Simulation summary

Calculations on InAl3N4 (space group Pmm2, No. 25) with DFT-HSE06 yield a calculated min. direct gap of 3.275 eV.